α-cristobalite SiO2(101) with 4.9 single Si-OH groups per nm², reaction O-Hf(C5H5)(NMe2)2* + MeOH → O-Hf(C5H5)(NMe2)(OMe)* + HNMe2 (co-reactant's ligand exchange; following O-H* + HfCp(NMe2)3 → O-Hf(C5H5)(NMe2)2* + HNMe2; the grafted Hf is bonded to one O of the surface), in-plane supercell area 1.63 nm² by transition-state theory on RPBE//r²SCAN+rVV10 (remark: r2SCAN+rVV10 missed its lab check on barriers; a higher saddle may lie on the way; a lower path may exist) → log10(k/s⁻¹) from the adsorbed state at 300 °C 8.4, log10(k/s⁻¹) from the adsorbed state at 400 °C 9.1
Ta(110) with 3.3 F per nm² on its terrace, etch step *TaF + *F → TaF2(g) (the Ta is an adatom, and takes F from the terrace), 1.23 nm² cell by transition-state theory on rev-vdW-DF2//r²SCAN+rVV10 (remark: not checked against measurements; a higher saddle may lie on the way; its electronic state is in doubt; the products lie above the transition state) → log10 k for crossing the barrier at 25 °C (k in s⁻¹) 3.9, log10 k for crossing the barrier at 250 °C (k in s⁻¹) 7.7, log10 k for crossing the barrier at 600 °C (k in s⁻¹) 9.7
hydrogen-terminated silicon (110) with one Si-H bond per top-layer atom, etch step (*Si)(*SiH)SiI2 → the surface without it + SiI2(g) (SiI2 leaving; once the site has reacted with 1 HI), A_cell = 1.25 nm² by transition-state theory on RPBE//r²SCAN+rVV10 (remark: r2SCAN+rVV10 missed its lab check on barriers) → log₁₀ k at 25 °C (barrier crossing, k in s⁻¹) 2.2, log₁₀ k at 250 °C (barrier crossing, k in s⁻¹) 7.2, log₁₀ k at 600 °C (barrier crossing, k in s⁻¹) 9.9
TiN(111) where the next N layer is entirely NH, reaction N-Ti(C5H5)(NMe2)2* + NH3 → N-Ti(C5H5)(NH2)(NMe2)* + HNMe2 (co-reactant's ligand exchange; following N-H* + TiCp(NMe2)3 → N-Ti(C5H5)(NMe2)2* + HNMe2; the grafted Ti is bonded to one N of the surface), in-plane supercell area 0.93 nm² by transition-state theory on RPBE//r²SCAN+rVV10 (remark: r2SCAN+rVV10 missed its lab check on barriers; a higher saddle may lie on the way) → log10(k/s⁻¹) from the adsorbed state at 300 °C -0.4, log10(k/s⁻¹) from the adsorbed state at 400 °C 1.4